LDA predicts that the (11-20) facet of SrGe₂ (strontium digermanide) (No. 164) (6.2 Å thin film) (remark: doubtful: the cell may not be fully relaxed) has a vacuum work function of 3.72 eV.
PBE+D3(BJ) predicts that the (110) facet of AgMg₂Zn (No. 225) (14.1 Å thin film) has a vacuum work function of 3.98 eV.
PBE gives the (11-20) surface of GaInN2 (R-3m) (7.9 Å film) a vacuum work function of 4.53 eV.
r2SCAN gives the (100) surface of PtNiSi2 (Pmn21) (7.0 Å film) a vacuum work function of 4.93 eV.
PBE predicts that the (11-20) facet of ordered Hf₀.₅Zr₀.₅N (No. 187) (6.3 Å thin film) has a vacuum work function of 3.78 eV.
revPBE gives the (110) facet of CdGa₂PdSr (No. 129) (6.6 Å thin film) a vacuum work function of 3.04 eV.
RPBE predicts that a (11-20) thin film of GaInLi₃ (ca. 9 Å thick) has a vacuum work function of 3.70 eV.
PBEsol gives the (11-20) surface of BaAu2 (P6/mmm) (7.2 Å film) a vacuum work function of 3.29 eV.
LDA predicts that the (111) facet of L12 Co₃Ta (10.4 Å thin film) has a vacuum work function of 5.22 eV.
optB88-vdW predicts that the (11-20) facet of IrNi₃ (No. 166) (5.2 Å thin film) has a vacuum work function of 4.73 eV.
PBEsol predicts that the (100) facet of rutile vanadium dioxide (No. 136) (6.8 Å thin film) has a vacuum work function of 5.67 eV. Experiment gives VO2 (P21/c) a work function of 4.81 eV.
optB88-vdW predicts that the (100) facet of Al₆Co (No. 139) (7.0 Å thin film) has a vacuum work function of 3.82 eV.
r2SCAN+rVV10 gives a two-dimensional structure of CdI2-type ferrous bromide (No. 164) (layer count 2) a vacuum work function of 5.24 eV.
PBE gives the (11-20) facet of ordered PbS₀.₅Se₀.₅ (No. 166) (6.5 Å thin film) a vacuum work function of 4.36 eV.
r2SCAN gives the (100) facet of Ge₂Re (No. 12) (4.0 Å thin film) a vacuum work function of 4.61 eV.
PBE0 gives the (001) facet of FeSi-type ruthenium monosilicide (No. 198) (11.8 Å thin film) a vacuum work function of 4.73 eV.